Ga5AlP5Sb (space group Pmm2), N atom occupying a P lattice site (site 2 of 5), 1 out of 20 / DD-RSH-CAM / computed max. energy gap near EF 0.992 eV / computed energy separation between the highest filled and lowest empty states 0.992 eV
YPt2Al (space group R-3m) / SevenNet-l3i5 (machine-learned potential) / Hill shear modulus 32.21 GPa / E_Hill 88.29 GPa / second-order elastic constant C11 195.9 GPa / second-order elastic constant C12 117.0 GPa / second-order elastic constant C13 96.99 GPa / second-order elastic constant C33 104.0 GPa
Sr2CeO4 (space group Pbam), (100) surface, 12.1 Å film / sX-LDA / electron affinity (EA) 2.9 eV
La5GeSe4 (space group I4/m), neutral Ge-on-Se antisite, 30-atom cell, from the pure elements / SevenNet-l3i5 (machine-learned potential) / formation energy 2.0 eV
Sc6IrAg5(010) surface (space group Cmmm), slab thickness = 14.3 Å / r²SCAN+D3(BJ)+SOC / density of states within about 0.2 eV of the Fermi energy 0.760 states/eV per atom
Co5GaB2 (space group Immm) / MACE-MPA-0 (machine-learned potential) / Hill shear modulus 78.31 GPa / E_Hill 208.9 GPa / polycrystalline Poisson's ratio ν (Hill average) 0.334 / longitudinal sound speed in the polycrystalline material 6.254 km/s / transverse elastic wave velocity in the polycrystal 3.122 km/s / Debye temperature from elastic constants 484.5 K
cobalt pyrovanadate(010) surface (space group C2/m), slab thickness = 12.7 Å / HSE / computed Eg 3.0 eV
Ta2Nb9(001) surface (space group C2/m), slab thickness = 18.6 Å / HSE / computed Eg 0.0 eV
Ir3Co11 (space group P-6m2) / r²SCAN / formation energy per atom 0.1 eV per atom
RbBe4P3 (space group C2/m) / WC / computed Eg 0.6 eV
lanthanum tantalate(101) surface (space group I41/a), slab thickness = 9.7 Å / HSE / electron affinity (EA) 0.9 eV
KIrS2 (space group P-3m1) / r²SCAN+SOC / hole eff. mass (directional harmonic avg.) 1.056 m₀
Al6AsSb5 (space group C2), Sn atom occupying a Sb lattice site (site 2 of 3), 1 out of 20 / DFT-LDA (remark: doubtful: it includes the strain energy of another functional's geometry) / substitution energy 1.2 eV
La2Cu6P3(10-10) surface (space group P-62m), slab thickness = 18.5 Å / r²SCAN+SOC (remark: doubtful: it includes the strain energy of another functional's geometry) / γ_surf 0.9 J/m²
MgPd7Te2 (space group Fmmm), S atom occupying a Te lattice site, 1 out of 6 / GGA-PBEsol / substitution energy 0.5 eV
Mn2ZrWO8(010) surface (space group Cmmm), slab thickness = 3.5 Å / r²SCAN (remark: not the ground state) / magnetic moment per atom 0.7 μB per atom
InAlB2N4 (space group Pmm2), neutral B vacancy, 32-atom cell, from the pure elements / r²SCAN / formation energy 4.8 eV
TaSn2S2Se4 (space group P3m1), Cl atom occupying a S lattice site (next to 3 Ta), 1 out of 8 / rev-vdW-DF2 (remark: doubtful: the average over energy may be far from the value at the Fermi level itself, and can even change the other way) / density of states within about 0.4 eV of the Fermi energy 0.262 states/eV per atom
Nb3WMo4 (space group P4/mmm), Bi atom occupying a W lattice site, 1 out of 4 / GGA-PBEsol / density of states within about 0.4 eV of the Fermi energy 0.680 states/eV per atom
Cd2Hg2STe3(010) surface (space group Cm), slab thickness = 9.0 Å / HISS / computed direct gap Eg,dir 1.968 eV
Cu2Sn2AsP2Sb (space group C2) / HSE (remark: doubtful: it includes the strain energy of another functional's geometry) / formation energy per atom 0.0 eV per atom
Ba2OHI, slab cut parallel to the (100) plane, about 12 Å thick, orientation given in the ordered crystal's axes, with calcium in place of the outermost barium / r²SCAN / electron affinity (EA) 1.6 eV
cubic perovskite strontium titanate, Ni atom occupying a Ti lattice site, x_Ni = 7.14% / evGW0@PBEsol / computed max. energy gap near EF 3.011 eV / computed energy separation between the highest filled and lowest empty states 3.011 eV [measured: undoped SrTiO3 (Pm-3m): band gap 3.2 eV (bulk)]
LaYAg2(110) surface (space group Fm-3m), slab thickness = 7.8 Å / SOGGA (remark: doubtful: it includes the strain energy of another functional's geometry) / γ_surf 1.0 J/m²